Calculated properties

At the SevenNet-l3i5 (machine-learned potential) level, CoAg in P-6m2 shows an elastic modulus C44 of 33.92 GPa.